DFT results

| Compound | Space group | Case | Functional | Remark | Result | experiment |
|---|---|---|---|---|---|---|
| monoclinic Ru2Al9 | P21/c | under 6 GPa | GGA-PBE | - | cell volume per atom 16 A^3/atom | - |
| orthorhombic NbWMo2Se8 | Pmm2 | +1.5% (010) biaxial strain | r²SCAN | doubtful | DOS near EF (about ±0.4 eV) 0.258 states/eV per atom | - |
| 2H-SnS2 | P-3m1 | +3% biaxial strain in the (0001) plane, other dimensions held | HSE06@PBE | - | theoretical electronic band gap 1.9 eV | unstrained SnS2 (P-3m1): band gap = 2.17 eV |
| cubic AuInSn | F-43m | - | r²SCAN | - | DOS near EF (about ±0.2 eV) 0.310 states/eV per atom; mean magnitude of the group velocity on the Fermi surface 11.46 10⁵ m/s | - |
| Y3InN4 | I4/mmm | - | MACE-MPA-0 (machine-learned potential) | - | lowest Γ-point phonon frequency excluding acoustic modes (imaginary reported as negative) 108.6 cm⁻¹ | - |
| rhombohedral LaYAl2O6 | R32 | under uniaxial strain of -2% in the [0001] direction | r²SCAN | - | ΔE vs. the undeformed cell 5.252 meV per atom; uniaxial tensile stress (negative in compression) -7.801 GPa | - |
| cubic TiO2 | Fd-3m | -0.75% (110) biaxial strain | GFN1-xTB (tight binding) | - | electron band mass 1.74 m_e | unstrained TiO2 (anatase, I41/amd): electron mass = 1 m_e (single crystal) |
| monoclinic GaAlAs2 | Cm | ordered, space group Cm | PET-MAD-S 1.6 (machine-learned potential) | - | ΔE relative to the Pmn21 configuration -0.177 meV per atom | - |